Crystal, Symmetry, Method, Result
Cu2ZrSc3, P4/mmm, r2SCAN+rVV10, density 5.14 g/cm³; energy above competing phases 31 meV/atom; cohesive energy 4.64 eV/atom; states at Fermi level 0.83 per eV per atom
Ir2ZrSi, Cmcm, r2SCAN meta-GGA, density 13.49 g/cm³; energy above competing phases 35 meV/atom; cohesive energy 7.14 eV/atom; states at Fermi level 0.56 per eV per atom
AlCd2CuTe4, I-42m, r2SCAN+rVV10, density 5.60 g/cm³; energy above competing phases 14 meV/atom; cohesive energy 3.01 eV/atom
Sc6Se2S3, C2/m, r2SCAN meta-GGA, density 3.99 g/cm³; energy above competing phases 53 meV/atom; cohesive energy 5.26 eV/atom; states at Fermi level 0.47 per eV per atom